Computed values

crystal; space group; functional; logarithmic volume derivative of the magnetic moment; bulk modulus −V(∂P/∂V) [GPa]
ThCr2Si2-type BaCo₂As₂; -; r2SCAN; 2.56; 70.4
Ti₈TaNb₆; R-3, no. 148; r2SCAN; 14.3; 127
PtIrO₄; Cmmm, no. 65; r2SCAN; 1.24; 265
VSb2; C2/m; r2SCAN; 12.2; 79.3
ScTa₄Mn₅; P4/mmm, no. 123; r2SCAN; 1.28; 152
BaCa₆; C2/m, no. 12; r2SCAN; 1.98; 15.0
Mn2N; P-31m; r2SCAN; 0.93; 106
Ba₃ZnMo₂O₉; C2, no. 5; r2SCAN+U; 0.54; 139
cubic Laves phase YbFe2; Fd-3m; r2SCAN; 0.75; 71.3
La2NiPd4Sb3; P-4m2; r2SCAN; 2.80; 105
Sc₂MnZnC; P4/mmm, no. 123; r2SCAN; 0.81; 106
La₂Zr₃Si₄; P2₁/c, no. 14; r2SCAN; 11.4; 102
Zr5CoRu4; P4/mmm; r2SCAN; 1.70; 177
Sc2Fe3Ir; P63/mmc; r2SCAN; 1.17; 130
CaCrFeP₂; I-4m2, no. 119; r2SCAN; 1.00; 54.1
MnTa₂S₅; Cmcm, no. 63; r2SCAN+rVV10; 0.60; 28.2
C15 HfCr₂; -; r2SCAN; 4.46; 61.7
MnScIrO₆; P-31c, no. 163; r2SCAN+U; 2.10; 160
Cr₃Fe₃GeAs₂; P-62m, no. 189; r2SCAN; 1.19; 91.1
LaCo₂Sb₂; P4/nmm, no. 129; r2SCAN; 2.36; 107
BaRh₄B; P6/mmm, no. 191; r2SCAN; 8.12; 152
MgCrSe2; P4/mmm; r2SCAN; 0.22; 73.6
CaV₂Ga₄; I4/mmm, no. 139; r2SCAN; 1.20; 89.7
η-Zr₃V₃N; -; r2SCAN; 6.11; 132